A neutral Pd antisite on the Cu site in CuPd₅As (space group P4/mmm) (supercell of 28 atoms) was studied in r²SCAN, where its density of states N(E) averaged over approximately EF ± 0.4 eV equals 0.567 states/eV per atom. Within HISS, RhAl6Ge2 (space group P31m) is found to have a density of states N(E) averaged over approximately EF ± 0.4 eV of 0.164 states/eV per atom. Within LDA, 211 MAX phase AlTi₂C is found to have a density of states N(E) averaged over approximately EF ± 0.4 eV of 0.410 states/eV per atom. AlIn₇PSb₇ (space group Pm) was studied in r²SCAN, where its density of states N(E) averaged over approximately EF ± 0.4 eV equals 0.367 states/eV per atom. A neutral Zn antisite on the Co site in Zn₄CoZr (space group Pmma) (supercell of 24 atoms) was studied in r²SCAN, where its density of states N(E) averaged over approximately EF ± 0.4 eV equals 0.447 states/eV per atom. Within mBEEF, Ir₈Mn (space group I4/mmm) is found to have a density of states N(E) averaged over approximately EF ± 0.4 eV of 0.870 states/eV per atom, an electron spin polarization in an energy window around EF of 3.59 % and a maximum spin magnetic moment on a single atom of 3.110 μB. Cd on the In site (11-fold site) in In₃Y₂ (space group Fdd2) (substituted fraction x = 1/18) was studied in N12, where its density of states N(E) averaged over approximately EF ± 0.4 eV equals 0.722 states/eV per atom. La on the Ti site (14-fold site) in NiTi₂ (space group Fd-3m) (substituted fraction x = 1/16) was studied in r²SCAN, where its density of states N(E) averaged over approximately EF ± 0.4 eV equals 1.358 states/eV per atom. Within r²SCAN, Hf on the Sc site (next to 7 Ga) in Ga₃PdSc₄ (space group Pmm2) (substituted fraction x = 1/16) is found to have a density of states N(E) averaged over approximately EF ± 0.4 eV of 0.698 states/eV per atom. Ir on the Co site in CoTlF₆ (space group R-3) (substituted fraction x = 1/4) was studied in r²SCAN (remark: doubtful: the cells may differ in a second way, such as a distortion that only some of them made, so their differences needn't come from the stated change), where its density of states N(E) averaged over approximately EF ± 0.4 eV equals 0.189 states/eV per atom and its electron spin polarization in an energy window around EF equals -98.16 %. Within r²SCAN, Mg on the Nb site in rocksalt NbC (substituted fraction x = 1/16) is found to have a density of states N(E) averaged over approximately EF ± 0.4 eV of 0.348 states/eV per atom. Within r²SCAN, a neutral Al vacancy (site 3 of 3) in Al₃W (space group Pmm2) (supercell of 32 atoms) is found to have a density of states N(E) averaged over approximately EF ± 0.4 eV of 0.342 states/eV per atom. A neutral Au antisite on the La site (next to 7 Pt) in AuPt₃La₄ (space group Pmm2) (supercell of 32 atoms) was studied in r2SCAN+SOC, where its density of states N(E) averaged over approximately EF ± 0.4 eV equals 0.676 states/eV per atom. Zn₃AgRh₂ (space group Cmmm) was studied in r2SCAN+D3(BJ)+SOC, where its density of states N(E) averaged over approximately EF ± 0.4 eV equals 0.209 states/eV per atom. Within r²SCAN, C on the N site in InTi₂N (space group R3m) (substituted fraction x = 1/7) (remark: doubtful: the average over energy may be far from the value at the Fermi level itself, and can even change the other way) is found to have a density of states N(E) averaged over approximately EF ± 0.4 eV of 0.502 states/eV per atom. Within HSE, La₂PoTe (space group P4/mmm) is found to have a density of states N(E) averaged over approximately EF ± 0.4 eV of 0.642 states/eV per atom and an enthalpy of mixing ΔH_mix from the Fm-3m end members LaPo and LaTe of 8.128 meV/atom. Within r²SCAN, Si on the Sn site in SnFe₃ (space group P6₃/mmc) (substituted fraction x = 1/6) is found to have a density of states N(E) averaged over approximately EF ± 0.4 eV of 0.525 states/eV per atom, an electron spin polarization in an energy window around EF of -26.80 %, a net μ_spin per cell of 44.81 μB and a maximum spin magnetic moment on a single atom of 2.587 μB. Within WC, GaHf₂C (space group R3m) is found to have a density of states N(E) averaged over approximately EF ± 0.4 eV of 0.341 states/eV per atom. Mo₇CuN₈ (space group P3m1) (distant pair) was studied in HSE, where its density of states N(E) averaged over approximately EF ± 0.4 eV equals 0.315 states/eV per atom. A neutral Si antisite on the Ge site (site 4 of 7) in Ge₇Si₄C (space group Cm) (supercell of 36 atoms) was studied in HSE12s, where its density of states N(E) averaged over approximately EF ± 0.4 eV equals 0.041 states/eV per atom. Within r²SCAN, TaTi₅N₆ (space group C2/m) is found to have a density of states N(E) averaged over approximately EF ± 0.4 eV of 0.427 states/eV per atom. A neutral N interstitial in Pt5CuP (space group P4/mmm) (28-atom cell) was studied in LDA, where its density of states N(E) averaged over approximately EF ± 0.4 eV equals 0.600 states/eV per atom. ZrSc₁₂Mg₃ (space group P4/mmm) was studied in HSE, where its density of states N(E) averaged over approximately EF ± 0.4 eV equals 1.015 states/eV per atom. Within GGA-PBEsol, Ta2VRu5 (space group Pbam) is found to have a density of states N(E) averaged over approximately EF ± 0.4 eV of 0.571 states/eV per atom.